Calculated properties

1. CsCl-type NiAl bicrystal with Ti-for-Al substitution at its Σ5 (210)[001] symmetric tilt boundary, solute coverage 5.45 atoms/nm²: r2SCAN meta-GGA nearest-neighbour Ti–Ni spacing (minimum) 2.46 angstrom, nearest-neighbour Ti–Ti spacing (minimum) 2.86 angstrom, nearest-neighbour Ti–Al spacing (minimum) 2.92 angstrom, Bader partial charge on the Ti solute 1.33 e, segregation-induced normal expansion of the grain boundary, relative to the undecorated boundary 0.00 angstrom